Simulation summary

amorphous SiO2 with 4.1 OH/nm², reaction MoF6 → MoF5* + F* at a full inhibitor layer of acetylacetone (enol) (bound by Hacac → C5H7O2* + H*; 0.7 per nm²), supercell area of 1.45 nm² by HSE06-D3(BJ)//r2SCAN+rVV10 (remark: not checked against measurements; from a constrained structure, not a true saddle; one patch of a glass that a learned potential made; the slab has a lower form) → ΔE_TS (vs. separated reactants) 0.24 eV, activation barrier from the adsorbed state 1.00 eV
bare (110) face of tungsten, reaction [C2H3O2]* + Mo(MeCp)(CO)2(NO) → [C2H3O2]Mo(MeCp)(CO)(NO)* + CO (Mo(MeCp)(CO)2(NO) = dicarbonyl(methylcyclopentadienyl)(nitrosyl)molybdenum) at a full inhibitor layer of acetic acid (bound by AcOH → C2H3O2* + ½ H2; 7.4 per nm²), supercell area of 1.48 nm² by r2SCAN+rVV10 (remark: not checked against measurements; an unconfirmed saddle) → ΔE_TS (vs. separated reactants) 1.23 eV, activation barrier from the adsorbed state 1.76 eV
amorphous Al2O3 with 7.2 OH/nm², reaction O-[C3H9Si]* + Mo(NtBu)2(NMe2)2 → O-Mo(NtBu)2(NMe2)* + [C3H9Si]NMe2 (Mo(NtBu)2(NMe2)2 = bis(tert-butylimido)bis(dimethylamido)molybdenum) at a full inhibitor layer of (dimethylamino)trimethylsilane (bound by SiMe3(NMe2) + H* → SiC3H9* + C2H7N; 2.7 per nm²), less one molecule per cell,, supercell area of 1.11 nm² by ωB97M-V//r2SCAN+rVV10 (remark: not checked against measurements; one patch of a glass that a learned potential made; the slab has a lower form) → ΔE_TS (vs. separated reactants) 0.25 eV, reaction energy from the separated reactants to the adsorbed products -0.16 eV, ΔE_r for non-interacting reactants going to non-interacting products -0.08 eV
TiN(111) with a full monolayer of O at the next-layer N lattice sites and 1/3 ML H bonded to O, reaction O-H* + WF6 → O-WF5* + HF, supercell area of 0.93 nm² by RPBE//r2SCAN+rVV10 (remark: r2SCAN+rVV10 missed its lab check on barriers) → ΔE_TS (vs. separated reactants) 1.12 eV
amorphous Si3N4 with 4.3 NH2 and 4.3 NH per nm², reaction N-H* + HfCl4 → N-HfCl3* + HCl at a full inhibitor layer of butyltrihydroxysilane (bound by Si(nBu)(OH)3 + NH2* → SiC4H11O3* + NH3; 3.4 per nm²), 1.16 nm² cell by ωB97M-V//r2SCAN+rVV10 (remark: not checked against measurements; an unconfirmed saddle; its edge-sharing tetrahedra may be unusually reactive; one patch of a glass that a learned potential made; the slab has a lower form) → ΔE_TS (vs. separated reactants) 1.04 eV, activation barrier from the adsorbed state 2.41 eV, shift of the transition-state energy by the inhibitor, inhibited less uninhibited surface, each at its best site 2.37 eV
bare Ru(0001), reaction [C5H5N]* + Ru(PhEt)(Et-chd) → [C5H5N]Ru(PhEt)* + Et-chd (Ru(PhEt)(Et-chd) = (1-ethyl-1,4-cyclohexadiene)(ethylbenzene)ruthenium) at a full inhibitor layer of pyridine (bound by pyridine → pyridine*; 2.5 per nm²), 1.57 nm² cell by r2SCAN+rVV10 (remark: not checked against measurements; from a constrained structure, not a true saddle) → ΔE_TS (vs. separated reactants) 0.97 eV, activation barrier from the adsorbed state 2.02 eV
bare (111) face of copper, reaction Hf(NMe2)4 → C8H23HfN4* + H* (by C-H scission; Hf(NMe2)4 = tetrakis(dimethylamido)hafnium) at a full inhibitor layer of 3-hexyne (bound by hexyne → C6H9* + ½ H2; 2.7 per nm²), less one molecule per cell,, supercell area of 1.48 nm² by optB88-vdW//r2SCAN+rVV10 (remark: not checked against measurements; an unconfirmed saddle; the inhibitors move aside, over an unknown barrier) → ΔE_TS (vs. separated reactants) 0.01 eV, activation barrier from the adsorbed state 1.08 eV
bare Mo(110), reaction MoCl5 → MoCl4* + Cl* at a full inhibitor layer of CF3COOH (bound by CF3COOH → C2OF3* + O* + ½ H2; 3.9 per nm²), 1.54 nm² cell by optB88-vdW//r2SCAN+rVV10 (remark: not checked against measurements; from a constrained structure, not a true saddle; the inhibitors move aside, over an unknown barrier) → ΔE_TS (vs. separated reactants) -0.59 eV
glassy HfO2, reaction Hf-O + NH3 → Hf-NH2 + H-O of one molecule with one Hf-O bond, lowest obtained in a survey of bonds of the same type by r2SCAN+rVV10 (remark: barely checked against measurements; a learned potential made the glass; probably about 0.2 eV too low, to judge by coupled cluster on molecules; the search is unsure in glasses with a metal; the attacked bond doesn't fully break) → E_TS (vs. free gas + empty glass) 0.02 eV
a-SiOCN (11 at.% H, Si40O40N18C10H14 supercell), reaction Si-C + HF → Si-F + H-C of one molecule with one Si-C bond, at one 1.84 Å bond picked for a low transition state, with the attacked Si bonded to 2 O, 1 N and 1 C, and the leaving C to 4 Si at angles of 96°, 103° and 119° to the bond by rev-vdW-DF2 on r2SCAN+rVV10 geometries (remark: barely checked against measurements; the glass is a bond-switching model; other bonds change too; probably about 0.2 eV too low, to judge by coupled cluster on molecules; the highest of 2 saddles; the H passes by way of another atom; a higher saddle may lie on the way) → E_TS (vs. free gas + empty glass) 0.91 eV, activation energy E_a from the lowest-energy pre-reaction state at the bond 1.42 eV
amorphous TiO2 with 4.1 OH/nm², reaction O-H* + Ru(tmm)(CO)3 → O-Ru(CO)3(tmm·H)* (Ru(tmm)(CO)3 = tricarbonyl(trimethylenemethane)ruthenium) at a full inhibitor layer of acetylacetone (enol) (bound by Hacac + OH* → C5H7O2* + H2O; 2.0 per nm²), supercell area of 1.46 nm² by r2SCAN+rVV10 (remark: not checked against measurements; from a constrained structure, not a true saddle; one patch of a glass that a learned potential made) → ΔE_TS (vs. separated reactants) 0.65 eV, activation barrier from the adsorbed state 1.49 eV, shift of the transition-state energy by the inhibitor, inhibited less uninhibited surface, each at its best site 0.36 eV
amorphous Ta2O5 with 4.7 OH per nm², reaction Ru(tmm)(CO)3 → Ru(tmm)(CO)2* + CO (Ru(tmm)(CO)3 = tricarbonyl(trimethylenemethane)ruthenium) at a full inhibitor layer of aniline (bound by aniline + OH* → C6H6N* + H2O; 3.9 per nm²), less one molecule per cell,, 1.27 nm² cell by rev-vdW-DF2//r2SCAN+rVV10 (remark: not checked against measurements; one patch of a glass that a learned potential made; the slab has a lower form) → ΔE_TS (vs. separated reactants) 1.44 eV, activation barrier from the adsorbed state 1.94 eV, shift of the transition-state energy by the inhibitor, inhibited less uninhibited surface, each at its best site 0.56 eV, reaction energy from the separated reactants to the adsorbed products 1.14 eV, ΔE_r for non-interacting reactants going to non-interacting products 1.26 eV